| crystal | symmetry | system | theory | remark | surface energy [J/m^2] |
|---|---|---|---|---|---|
| monoclinic BeZn<sub>3</sub>SeTe<sub>3</sub> | Cm, monoclinic | (010) face, t<sub>film</sub> = 4.1 Å | vdW-DF3-opt1 | doubtful: it includes the strain energy of another functional's geometry | 0.3 |
| tetragonal HfZr<sub>2</sub>Ga<sub>2</sub> | P4/mbm, tetragonal | (100) face, t<sub>film</sub> = 3.6 Å | r2SCAN+SOC | doubtful: it includes the strain energy of another functional's geometry | 2.2 |
| hexagonal Be<sub>2</sub>Hf | P6/mmm, hexagonal | (11-20) face, t<sub>film</sub> = 11.3 Å | GGA-PBEsol | - | 2.8 |
| monoclinic Ge<sub>4</sub>S<sub>2</sub>SeTe | P2<sub>1</sub>/m, monoclinic | (010) face, t<sub>film</sub> = 3.9 Å | r²SCAN | doubtful: it includes the strain energy of another functional's geometry | 0.1 |
| hexagonal HfV<sub>2</sub>B<sub>6</sub> | P6/mmm, hexagonal | (10-10) face, t<sub>film</sub> = 9.1 Å | SevenNet-l3i5 (machine-learned potential) | - | 2.8 |
| hexagonal La<sub>3</sub>CrAl<sub>3</sub>Ge<sub>2</sub> | P-62m, hexagonal | (10-10) face, t<sub>film</sub> = 12.4 Å | GGA-PBEsol | - | 1.2 |
| PdCu2 | I4/mmm | (001) surface, 8.9 Å film | LDA | doubtful: it includes the strain energy of another functional's geometry | 2.1 |
| tetragonal MoRu<sub>4</sub>Al<sub>3</sub> | I4/mmm, tetragonal | (100) face, t<sub>film</sub> = 10.6 Å | r²SCAN | - | 2.6 |